First-principles data

V_O near the interface of orthorhombic Hf0.5Zr0.5O2 with its (100) face on amorphous SiO2 (site bonded to 2 Hf and 2 Zr, 3.0 Å on the orthorhombic Hf0.5Zr0.5O2 side of interface 1) was studied in r2SCAN (remark: one site in one model; a nearby site is lower; a lower state of another sort isn't counted; the same calculation in HSE06 missed its lab check), where its trap energy above the o-Hf0.5Zr0.5O2 valence band maximum, +2/+1 transition equals 3.28 eV.